Simulation summary

Q: What does DFT-PBE give for MoMnSi2 (P21)?
A: The mean bond length between the Si site and its 13 nearest neighbours is 2.724 Å.